DFT results

Calculations on Hf₀.₅Zr₀.₅O₂ (polar orthorhombic, No. 29) doped with Ga on 6.25% of cation sites and F on 3.12% of anion sites (stress-free, one quasi-random Hf15Zr15Ga2O62F2 cell, uniform polarization reversal with the polar and spacer layers swapping roles) with r2SCAN+rVV10 (remark: this method missed its lab check; another path to the same state is lower; real films switch at far lower fields) yield an intrinsic coercive field from the path's steepest slope (forward) of 14.7 MV/cm and an intrinsic coercive field from the path's steepest slope (backward) of 10.1 MV/cm.
Calculations on wurtzite AlN with silicon substituted on 6.25% of cation sites and a compensating cation-vacancy concentration of 2.08% of cation sites (stress-free, one quasi-random Al44Si3N48 cell, uniform polarization reversal through the layered hexagonal structure) with r2SCAN+rVV10 (remark: this method missed its lab check; real films switch at far lower fields) yield an intrinsic coercive field from the path's steepest slope (forward) of 31.2 MV/cm and an intrinsic coercive field from the path's steepest slope (backward) of 31.3 MV/cm.
With PBEsol, we obtain for ZrO₂ (polar orthorhombic Pca2₁) doped with Sc on 6.25% of the cation sublattice and charge-balanced by vacancies on 1.56% of O sites ((001) film at -1% biaxial strain, one quasi-random Zr30Sc2O63 cell, uniform polarization reversal with the polar and spacer layers swapping roles) (remark: the same calculation in r2SCAN+rVV10 missed its lab check; real films switch at far lower fields) an intrinsic coercive field from the path's steepest slope (forward) of 8.0 MV/cm and an intrinsic coercive field from the path's steepest slope (backward) of 6.7 MV/cm.
With LDA, we obtain for polar orthorhombic (Pca21) ZrO2 with Ge on 6.25% of the cation sites, with the dopants filling adjacent cation planes in turn, normal to the polar phase's b axis (stress-free, Zr30Ge2O64 cell, uniform polarization reversal with the polar and spacer layers swapping roles) (remark: the same calculation in r2SCAN+rVV10 missed its lab check; real films switch at far lower fields) an intrinsic coercive field from the path's steepest slope (forward) of 10.7 MV/cm and an intrinsic coercive field from the path's steepest slope (backward) of 10.4 MV/cm.
With LDA, we obtain for ZrO₂ (polar orthorhombic Pca2₁) doped with Cd on 6.25% of the cation sublattice and charge-balanced by vacancies on 3.12% of O sites (stress-free, one quasi-random Zr30Cd2O62 cell, uniform polarization reversal with the polar and spacer layers swapping roles) (remark: the same calculation in r2SCAN+rVV10 missed its lab check; real films switch at far lower fields) an intrinsic coercive field from the path's steepest slope (forward) of 10.2 MV/cm and an intrinsic coercive field from the path's steepest slope (backward) of 5.0 MV/cm.
With PBEsol, we obtain for Hf₀.₅Zr₀.₅O₂ (polar orthorhombic, No. 29) doped with Ta on 6.25% of cation sites and N on 3.12% of anion sites (stress-free, one quasi-random Hf15Zr15Ta2O62N2 cell, uniform polarization reversal with the polar and spacer layers swapping roles) (remark: the same calculation in r2SCAN+rVV10 missed its lab check; another path to the same state is lower; real films switch at far lower fields) an intrinsic coercive field from the path's steepest slope (forward) of 15.1 MV/cm and an intrinsic coercive field from the path's steepest slope (backward) of 13.6 MV/cm.
Calculations on Hf₀.₅Zr₀.₅O₂ (polar orthorhombic Pca2₁) doped with Gd on 6.25% of the cation sublattice and charge-balanced by vacancies on 1.56% of O sites ((111) film at -2% biaxial strain, one quasi-random Hf15Zr15Gd2O63 cell, uniform polarization reversal with oxygen crossing the cation planes, through Pbcm) with PBEsol (remark: the same calculation in r2SCAN+rVV10 missed its lab check; real films switch at far lower fields) yield an intrinsic coercive field from the path's steepest slope (forward) of 15.6 MV/cm and an intrinsic coercive field from the path's steepest slope (backward) of 15.0 MV/cm.
With PBEsol, we obtain for wurtzite AlN with 33.3% Y on the cation sublattice (stress-free, one quasi-random Al32Y16N48 cell, uniform polarization reversal through the layered hexagonal structure) (remark: the same calculation in r2SCAN+rVV10 missed its lab check; real films switch at far lower fields) an intrinsic coercive field from the path's steepest slope (forward) of 19.3 MV/cm and an intrinsic coercive field from the path's steepest slope (backward) of 20.6 MV/cm.
Calculations on polar orthorhombic (Pca21) ZrO2 with Y on 6.25% of the cation sites and compensating vacancies on 1.56% of the O sites ((001) film at 0% biaxial strain, one quasi-random Zr30Y2O63 cell, uniform polarization reversal with the polar and spacer layers swapping roles) with r2SCAN (remark: the same calculation in r2SCAN+rVV10 missed its lab check; real films switch at far lower fields) yield an intrinsic coercive field from the path's steepest slope (forward) of 7.3 MV/cm and an intrinsic coercive field from the path's steepest slope (backward) of 5.0 MV/cm.
Calculations on wurtzite Al₀.₆₇Sc₀.₃₃N with 8.33% La on the cation sublattice (stress-free, one quasi-random Al28Sc16La4N48 cell, uniform polarization reversal through the layered hexagonal structure) with PBEsol (remark: the same calculation in r2SCAN+rVV10 missed its lab check; real films switch at far lower fields) yield an intrinsic coercive field from the path's steepest slope (forward) of 14.9 MV/cm and an intrinsic coercive field from the path's steepest slope (backward) of 15.7 MV/cm.
Calculations on polar orthorhombic (Pca21) ZrO2 with Gd on 6.25% of the cation sites and compensating vacancies on 1.56% of the O sites ((111) film at -2% biaxial strain, one quasi-random Zr30Gd2O63 cell, uniform polarization reversal with oxygen crossing the cation planes, through Pbcm) with r2SCAN (remark: the same calculation in r2SCAN+rVV10 missed its lab check; the polar phase is strongly distorted; real films switch at far lower fields) yield an intrinsic coercive field from the path's steepest slope (forward) of 14.0 MV/cm and an intrinsic coercive field from the path's steepest slope (backward) of 13.6 MV/cm.
Calculations on ZrO₂ (polar orthorhombic Pca2₁) doped with Cr on 12.5% of the cation sublattice and charge-balanced by vacancies on 3.12% of O sites (stress-free, one quasi-random Zr28Cr4O62 cell, uniform polarization reversal with oxygen crossing the cation planes, through Pbcm) with r2SCAN+rVV10 (remark: this method missed its lab check; includes an atom's hop to another site; real films switch at far lower fields) yield an intrinsic coercive field from the path's steepest slope (forward) of 19.7 MV/cm and an intrinsic coercive field from the path's steepest slope (backward) of 21.6 MV/cm.
Calculations on wurtzite Al0.75Sc0.25N with Be on 18.8% of the cation sites and compensating vacancies on 6.25% of the N sites (stress-free, one quasi-random Al27Sc12Be9N45 cell, uniform polarization reversal through the layered hexagonal structure) with r2SCAN (remark: the same calculation in r2SCAN+rVV10 missed its lab check; real films switch at far lower fields) yield an intrinsic coercive field from the path's steepest slope (forward) of 14.5 MV/cm and an intrinsic coercive field from the path's steepest slope (backward) of 15.6 MV/cm.
With PBEsol, we obtain for ZrO₂ (polar orthorhombic Pca2₁) doped with Sr on 6.25% of the cation sublattice and charge-balanced by vacancies on 3.12% of O sites (stress-free, one quasi-random Zr30Sr2O62 cell, uniform polarization reversal with oxygen crossing the cation planes, through Pbcm) (remark: the same calculation in r2SCAN+rVV10 missed its lab check; real films switch at far lower fields) an intrinsic coercive field from the path's steepest slope (forward) of 15.5 MV/cm and an intrinsic coercive field from the path's steepest slope (backward) of 15.5 MV/cm.
Calculations on wurtzite GaN with Lu on 16.7% of the cation sites ((0001) film at +2% biaxial strain, one quasi-random Ga40Lu8N48 cell, uniform polarization reversal through the layered hexagonal structure) with r2SCAN (remark: the same calculation in r2SCAN+rVV10 missed its lab check; real films switch at far lower fields) yield an intrinsic coercive field from the path's steepest slope (forward) of 30.2 MV/cm and an intrinsic coercive field from the path's steepest slope (backward) of 30.4 MV/cm.
Calculations on wurtzite Al₀.₆₇Sc₀.₃₃N with 33.3% Ga on the cation sublattice (stress-free, one quasi-random Sc16Al16Ga16N48 cell, uniform polarization reversal through the layered hexagonal structure) with LDA (remark: the same calculation in r2SCAN+rVV10 missed its lab check; real films switch at far lower fields) yield an intrinsic coercive field from the path's steepest slope (forward) of 13.8 MV/cm and an intrinsic coercive field from the path's steepest slope (backward) of 14.1 MV/cm.